compound; symmetry; theory; result
ScCu2Al; Fm-3m; r2SCAN; "elastic constant C11 168 GPa; elastic constant C12 94.2 GPa; elastic constant C44 76.3 GPa"
Mg₂KCs₂H₇; I4/mmm; r²SCAN + spin-orbit coupling; "SOC-induced valence-band spin splitting 0.00 meV; valence-band spin-splitting coefficient α 0.00 eV Å; conduction band spin-splitting energy 0.00 meV; spin-splitting strength α in the conduction band 0.00 eV Å"
Y3ScZn; Cmcm; r2SCAN; "average net Bader charge per Sc atom 0.07 e; average net Bader charge per Zn atom -1.68 e"
Cu₄ScSi₂; R-3m; r2SCAN; "reflectivity (450 nm) 38 %; reflectivity (550 nm) 34 %; reflectivity (633 nm) 60 %; reflectivity (650 nm) 63 %"
AlCo₃O₆; C2/m; HSE06; calculated energy band gap 0.44 eV
Sn₂ZnY; P4/mmm; r2SCAN; "average net Bader charge per Y atom 1.53 e; average net Bader charge per Zn atom -0.25 e; average net Bader charge per Sn atom -0.64 e"
Ba5BiAs2; I4/mcm; r²SCAN+rVV10; electron population outside the atomic regions per formula unit 0.19
SrLuCuSeS2; Cmcm; r2SCAN; "⟨V_Bader⟩(Sr) 19.0 Å³; ⟨V_Bader⟩(Lu) 13.8 Å³; ⟨V_Bader⟩(Cu) 13.3 Å³; ⟨V_Bader⟩(Se) 29.5 Å³; ⟨V_Bader⟩(S) 29.3 Å³"
Au₃Pt₃Te₈; R-3m; r²SCAN+rVV10; density of states at the Fermi energy including spin-orbit interaction 0.49 per eV per atom
Co₂TlNaCl₆; C2/c; r²SCAN+U+rVV10; "Co–Cl nearest-neighbor distance 2.23 angstrom; Na–Cl nearest-neighbor distance 2.71 angstrom; Tl–Cl nearest-neighbor distance 3.15 angstrom"
LaGaBiSb; C2221; r²SCAN+rVV10; "elastic constant C11 109 GPa; elastic constant C12 29.5 GPa; elastic constant C13 57.2 GPa; elastic constant C22 105 GPa; elastic constant C23 28.1 GPa; elastic constant C33 113 GPa"
Zn₆Au₅Pt; Immm; r2SCAN; mean interband ε″ (800–2500 nm) 20
GaZnHfSc; P4mm; r2SCAN; "electric field gradient Vzz at Ga -3.12 ×10²¹ V/m²; EFG asymmetry parameter η at the Ga site 0.00; absolute value of the nuclear quadrupole coupling constant of gallium 12.9 MHz; highest NQR transition frequency for Ga 6.44 MHz"
Pt₂Ge; P4/nmm; r2SCAN; Pt–Ge nearest-neighbor distance 2.37 angstrom
NiLi₃OF₃; P4/mmm; r²SCAN+U shifted to the HSE06 gap; "RI (long-wavelength limit) 1.61; high-frequency dielectric constant 2.59; n(589 nm) 1.63; birefringence in the long-wavelength limit 0.120; birefringence at a wavelength of 589 nm 0.137; Abbe number 41"
Sn₂Bi₅O₁₂; C2/m; r2SCAN; density 8.58 g/cm3